DFT results

1. LiBaGaF<sub>6</sub> (P312, #149): DFT (PBE) E − E(P-31c ordering) 0.020 meV atom⁻¹
2. LiCAF (LiCaAlF<sub>6</sub>) (P312, #149): SevenNet-l3i5 (machine-learned potential) E − E(P-31c ordering) 1.256 meV atom⁻¹